At the HSE06 level, Ru-site Si (Si_Ru) in orthorhombic ruthenium diboride (12.5% Si substitution) shows a density of electronic states g(E) within roughly 0.4 eV on either side of the Fermi level of 0.168 states/eV per atom.